According to PBE, HfZr (No. 65) (remark: without LO-TO splitting) has a top zone-centre optical mode of 84 cm-1.

According to PET-OMat-S (machine-learned potential), La3MnAl2O9 (P4/mmm) (remark: without LO-TO splitting) has a top zone-centre optical mode of 692 cm-1.

According to MACE-MPA-0 (machine-learned potential), HgMnS2 (No. 156) (on the lattice of HgZnS2) (remark: without LO-TO splitting) has a top zone-centre optical mode of 294 cm-1.

According to r2SCAN, Na3NbSe4 (No. 217) (remark: without LO-TO splitting) has a top zone-centre optical mode of 301 cm-1.

At the PBEsol level, CdZnSe2 (No. 160) (remark: without LO-TO splitting) shows a top zone-centre optical mode of 211 cm-1.

At the MACE-MPA-0 (machine-learned potential) level, PtNi3GeSi3 (No. 6) (remark: without LO-TO splitting) shows a top zone-centre optical mode of 375 cm-1.

At the PBEsol level, GeSi2 (No. 164) (-1.2% uniaxial strain along [1-100]) (remark: without LO-TO splitting) shows a top zone-centre optical mode of 491 cm-1.

At the MACE-MPA-0 (machine-learned potential) level, Ag4Bi3Sb (No. 187) (remark: without LO-TO splitting) shows a top zone-centre optical mode of 150 cm-1.